When tetragonal RhV2 in I4/mmm is calculated with SevenNet-0 (machine-learned potential), the elastic constant C11 is 254.6 GPa, the elastic constant C12 is 217.0 GPa, the elastic constant C13 is 178.4 GPa, the elastic constant C33 is 289.5 GPa and the elastic constant C44 is -7.08 GPa.